Computed values

GaN<sub>2</sub>Sc (P3m1) by GW (G0W0@PBE) => calculated band gap 3.08 eV
C15 CaPt2 (Fd-3m) by DFT-PBE => calculated band gap 0.00 eV
GeHfO<sub>8</sub>Sn<sub>2</sub> (Cmm2) by HSE06@PBE => calculated band gap 3.64 eV
Ti3VO8 (C222), -3% uniaxial strain along [100], other dimensions held by DFT-PBE => calculated band gap 0.00 eV